With DFT (LDA), we obtain for Mg2RaTeS2 in Immm (remark: doubtful: it includes the strain energy of another functional's geometry) an energy of formation of -1.49 eV/atom.